First-principles data

When Sc5In2Al (I4/mmm) is calculated with HSE06, the density of electronic states g(E) within roughly 0.2 eV on either side of the Fermi level is 0.695 states/eV per atom. We ran SevenNet-l3i5 (machine-learned potential) on rhombohedral Pt3SO3 (R-3c) and found that its modulus of rigidity (Hill average) is 25.33 GPa, its VRH Young's modulus is 72.26 GPa, its highest phonon frequency at q = 0 for the cell used in the calculation is 563.6 1/cm, its isotropic Poisson ratio (VRH) is 0.426, its longitudinal sound velocity vl (polycrystalline) is 4.224 km/s and its vt (polycrystal) is 1.513 km/s. We ran HSE06 on tetragonal MnSr2O3Cl(100) (P4/nmm) (slab thickness = 7.7 Å) and found that its theoretical energy gap is 2.11 eV. When Sn substituting for In in Hf3Fe2In3 (P31m) (1 in 9) is calculated with TM, the density of electronic states g(E) within roughly 0.4 eV on either side of the Fermi level is 0.739 states/eV per atom.